{"compound": "PtPdSi2", "space_group": "P21/m", "system": "+1.2% axial strain in the [001] direction", "method": "GGA-PBEsol", "a [Å]": 5.533, "b-axis length [Å]": 3.537, "c-axis lattice parameter [Å]": 6.039, "ρ_calc [g/cc]": 10.05, "average nearest-neighbor distance ⟨dNN⟩ [Å]": 2.426, "minimum first-shell distance around Pt [Å]": 2.431}
{"compound": "GaAl5N6", "space_group": "P31m", "system": "under biaxial strain of +1% in the (11-20) plane", "method": "GGA-PBE", "a [Å]": 5.475, "c-axis lattice parameter [Å]": 5.112, "ρ_calc [g/cc]": 3.641, "average nearest-neighbor distance ⟨dNN⟩ [Å]": 1.911, "minimum first-shell distance around N [Å]": 1.898, "distance from N to its farthest first-shell neighbor [Å]": 1.996}
{"compound": "molybdenum disulphide", "system": "2D form", "method": "GGA-PBE", "a [Å]": 3.183, "average nearest-neighbor distance ⟨dNN⟩ [Å]": 2.412, "height difference Δz between the highest and lowest atoms [Å]": 3.125, "minimum first-shell distance around S [Å]": 2.412, "distance from S to its farthest first-shell neighbor [Å]": 2.412}
{"compound": "Ni4PbP10", "space_group": "R3m", "method": "GGA-PBE", "a [Å]": 7.068, "c-axis lattice parameter [Å]": 17.74}